Formula & Space group & Theory & Result \\
\hline
Sm$_{3}$NiSi$_{2}$ (samarium nickel silicide) & Pnma, #62 & GGA-PBEsol & volume 22.2 Å³/atom \\
ScAg5 & C2/m & r²SCAN & volume 17.8 Å³/atom \\
C1 Hf2 N4 & P$\bar{3}$m1, #164 & r²SCAN & highest principal lattice thermal conductivity (LTC) at room temperature from an r2SCAN phonon BTE calculation 3.84 W/mK; increase in κ$_{L}$ from natural abundance to isotopically pure at room temperature in r2SCAN 0.23 % \\
Se2 Ta3 Te4 & C2/m, #12 & r2SCAN+rVV10 & enthalpy of formation -0.59 eV atom⁻¹ \\
Ge2 S6 Si1 & C2/c, #15 & AMSET without the carriers' screening of phonons (r2SCAN's bands fitted to HSE06's, with spin-orbit coupling) & hole mobility at 600 K (AMSET) 4 cm²/Vs; p-type PF_max (AMSET, 600 K) 2.8 μW/(cm K²); AMSET thermopower at 600 K for 10¹⁹ cm⁻³ hole doping 438 uV/K; p-type zT_max at 600 K for an assumed κ$_{lat}$ 0.16; μ$_{h}$ (AMSET, 600 K, second-best axis) 4 cm²/Vs; hole POP scattering rate at 600 K (undoped crystal) 277.3 per ps \\
Sc$_{3}$TaN$_{4}$ (scandium tantalum nitride) & Pm$\bar{3}$m, #221 & r²SCAN & G 191 GPa; E 457 GPa \\
Zn4O3Te & I-42m & an optimally tuned hybrid (PBE-based, with a spin-orbit correction) & theoretical band gap indirectness (E$_{dir}$ − E$_{g}$) from the optimally tuned hybrid 0.10 eV \\
Heusler Fe2TiSn & Fm-3m & r²SCAN & enthalpy of formation -0.12 eV atom⁻¹ \\